TiWCN (P3m1); rSCAN (remark: doubtful: it includes the strain energy of another functional's geometry); E_f -0.61 eV per atom